Computed values

When CdAlSbSe [R3m] is calculated with HSE06 hybrid DFT, the theoretical band gap is 1.3 eV.